Simulation summary

With HSE06 + SOC, we obtain for GaSb/InAs0.875Sb0.125 on GaSb(110) an electron barrier from GaSb into InAs$_{0.875}$Sb$_{0.125}$ of -0.884 eV, a hole barrier from GaSb into InAs$_{0.875}$Sb$_{0.125}$ of 0.438 eV, a theoretical band gap E$_{g}$ of GaSb of 0.593 eV and a theoretical band gap E$_{g}$ of InAs$_{0.875}$Sb$_{0.125}$ of 0.147 eV.
Calculations on hexagonal SrAs (10$\bar{1}$0) contacted by cubic TiRu (110) with r2SCAN+rVV10 with HSE06 band edges (remark: this method failed a lab check: a barrier's change between two metals on one substrate) yield an n-SBH of -0.0622 eV and a p-SBH of 0.634 eV.
Calculations on tetragonal Ta$_{2}$Si (112) on top of rhombohedral Sb$_{2}$Te$_{3}$ (0001) with r2SCAN+rVV10 yield a shortest distance across the interface of 2.72 angstrom and an interface dipole Δ of -0.952 eV.
With r2SCAN+rVV10, we obtain for face-centered cubic Rh (111) on top of rhombohedral KNdTe$_{2}$ (10$\bar{1}$4), fit 3 (remark: this method failed a lab check: work of separation) a work of interfacial separation of 1.76 J/m².
Calculations on Pnma Nb2C(100) on Fm-3m TiN(100), fit 2 with r2SCAN+rVV10 yield a work of interfacial separation of 2.83 J/m², a shortest distance across the interface of 2.07 angstrom and a Φ(Nb$_{2}$C) − Φ(TiN) of 0.762 eV.
Calculations on AlAs0.4375P0.5625/Al0.5625Ga0.4375P on GaP(001) with HSE06 + SOC yield an electron barrier from AlAs$_{0.4375}$P$_{0.5625}$ into Al$_{0.5625}$Ga$_{0.4375}$P of 0.235 eV, a hole barrier from AlAs$_{0.4375}$P$_{0.5625}$ into Al$_{0.5625}$Ga$_{0.4375}$P of 0.104 eV, a theoretical band gap E$_{g}$ of AlAs$_{0.4375}$P$_{0.5625}$ of 1.87 eV and a theoretical band gap E$_{g}$ of Al$_{0.5625}$Ga$_{0.4375}$P of 2.21 eV.
Calculations on L12 Ni$_{3}$Si (110) on top of cubic KZnF$_{3}$ (110) with r2SCAN+rVV10 yield a shortest distance across the interface of 1.89 angstrom and an interface dipole Δ of -0.479 eV.
With HSE06 with r2SCAN's spin-orbit shift, we obtain for a HfS$_{2}$/ZrNI van der Waals heterostructure a theoretical band gap E$_{g}$ of ZrNI of 1.17 eV and a theoretical band gap E$_{g}$ of HfS$_{2}$ of 2.01 eV.